Calculated properties

| formula | symmetry | functional | calculated minimum direct energy gap [eV] | calculated band gap with SOC [eV] |
|---|---|---|---|---|
| KLaSiS4 | P21/m | hybrid DFT (HSE06) | 3.61 | 3.54 |